Simulation summary

* α-cristobalite SiO2(101) terminated by 4.9 non-geminal single silanol groups per nm², reaction O-Fe(C5H5)* + H2S → O-Fe(SH)* + CpH (co-reactant's ligand exchange; following O-H* + FeCp2 → O-Fe(C5H5)* + CpH; the grafted Fe is bonded to one O and one OH of the surface), cell cross-section 1.63 nm² parallel to the surface: ωB97M-V//r2SCAN+rVV10 (remark: r2SCAN+rVV10 missed its lab check on barriers) surface reaction barrier from the adsorbed reactant, E_act 0.83 eV, ETS − E(separated reactants) 0.30 eV, reverse activation energy from the adsorbed products 0.84 eV, overall activation energy, largest rise from any state to a later one, with desorption included 0.83 eV